DFT-PBEsol predicts that RbCdF₂Br (P4mm, tetragonal) has a low-frequency dielectric constant of 6.
hybrid DFT (HSE06) gives V₄AuSiC₂ (P6̄m2, hexagonal) a ΔEf of -0.6 eV atom⁻¹.
rev-vdW-DF2 predicts that Al₂TaC₃ (P3̄m1, trigonal) has a density of states N(E) averaged over approximately EF ± 0.2 eV of 0.299 states/eV per atom.
DD-r2SCANH predicts that AgAlSeTe (I2₁2₁2₁, orthorhombic) has a computed band gap of 2.4 eV.